Computed values

calcium cadmium silicide (Ca2CdSi) (Fm-3m) was studied in r²SCAN, where its density equals 3.675 g/cm³, its mean distance to the nearest neighbour equals 3.187 Å, its lattice constant a equals 7.361 Å and its mean distance from the Cd site to its 8 nearest neighbours equals 3.187 Å. Within r²SCAN, intermetallic Pt3CuAl2 (P4/mmm) is found to have a density of 13.89 g/cm³, a mean distance to the nearest neighbour of 2.612 Å, a lattice constant a of 3.152 Å, a lattice constant c of 8.457 Å and a mean distance from the Pt site to its first shell of neighbours of 2.718 Å. Zn2SeS (P-4m2) (1 + 1 superlattice) was studied in r²SCAN, where its density equals 4.756 g/cm³, its mean distance to the nearest neighbour equals 2.373 Å, its lattice constant a equals 3.909 Å, its lattice constant c equals 5.526 Å, its mean distance from S to its 4 nearest neighbours equals 2.353 Å and its mean distance from Se to its 4 nearest neighbours equals 2.435 Å. Within r²SCAN, magnesium beryllium zinc oxide (MgBeZn2O4) (P3m1) is found to have a density of 4.458 g/cm³, a mean distance to the nearest neighbour of 1.839 Å, a lattice constant a of 3.111 Å, a lattice constant c of 10.13 Å and a mean distance from the O site to its 4 nearest neighbours of 1.905 Å. Li2AgAuTiS4 (I222) was studied in r²SCAN, where its density equals 4.386 g/cm³, its mean distance to the nearest neighbour equals 2.392 Å, its lattice constant a equals 5.818 Å, its lattice constant b equals 5.961 Å, its lattice constant c equals 10.80 Å and its mean distance from Ag to its 4 nearest neighbours equals 2.545 Å. yttrium zirconium nitride (Y2ZrN2) (R-3m) was studied in r2SCAN+D3(BJ), where its density equals 5.878 g/cm³, its mean distance to the nearest neighbour equals 2.347 Å, its lattice constant a equals 3.383 Å, its lattice constant c equals 25.40 Å and its mean distance from the Y site to its 3 nearest neighbours equals 2.373 Å. intermetallic NiSn2 (Fm-3m) was studied in r²SCAN, where its density equals 8.167 g/cm³, its mean distance to the nearest neighbour equals 2.694 Å, its lattice constant a equals 6.222 Å and its mean distance from the Sn site to its 4 nearest neighbours equals 2.694 Å. Within r²SCAN, Ba2LaAgF8 (I4/mmm) is found to have a density of 5.186 g/cm³, a mean distance to the nearest neighbour of 2.496 Å, a lattice constant a of 6.014 Å, a lattice constant c of 11.92 Å and a mean distance from the Ba site to its 8 nearest neighbours of 2.649 Å.